Ga at the Σ5 (210)[001] symmetric tilt grain boundary in fcc Ag, one solute atom per 0.75 nm² by RPBE (remark: the same calculation in r2SCAN missed its lab check) → minimum segregation energy over all sites, relative to a substitutional site in bulk Ag (negative if bound) -0.26 eV